amorphous InGaZnO4, O atom (bonded to 2 Ga and 1 Zn; 2.82 Å from the defect) at interstitial H (charge -1; as a hydroxyl; nearest metals Zn at 2.4 Å, Ga at 2.5 Å, Ga at 2.7 Å, Zn at 2.9 Å and Zn at 2.9 Å); r2SCAN (remark: not checked against measurements; a learned potential made the glass; it may ionize in a larger cell; metals trap two of the electrons, and in HSE06 such forms are almost never as stable as charge +1; without the cell's charged background, about 0.2 eV higher per unit of positive charge; with the core hole its sign may differ); initial-state chemical shift of the O 1s binding energy from its mean in the defect-free film -0.56 eV; initial-state chemical shift of the O 1s XPS binding energy from the same atom's defect-free value -0.65 eV